formula & case & theory & remark & result \\
\hline
a-SiO$_{2}$ with a surface OH coverage of 4.1 per nm² & reaction OH* + MeSO3H → O3SMe* + H2O (MeSO3H = methanesulfonic acid), lateral cell area 1.45 nm², under 10 Pa of gas & transition-state theory on optB88-vdW//r2SCAN+rVV10 & not checked against measurements; one patch of a glass that a learned potential made; the slab has a lower form & Arrhenius activation energy of desorption of the gaseous product (250 °C) 0.27 eV; log10 of the rate constant of desorption of the gaseous product in s⁻¹ (250 °C) 12.4 \\
a-HfO$_{2}$ with a surface OH coverage of 6.7 per nm² & reaction O-H* + WF6 → O-WF5* + HF, lateral cell area 1.19 nm², under 10 Pa of gas & transition-state theory on r2SCAN+rVV10 & not checked against measurements; one patch of a glass that a learned potential made & Arrhenius activation energy of desorption of the gaseous product (250 °C) 0.69 eV; log10 of the prefactor of desorption of the gaseous product in s⁻¹ (250 °C) 16.2; log10 of the rate constant of desorption of the gaseous product in s⁻¹ (250 °C) 9.5 \\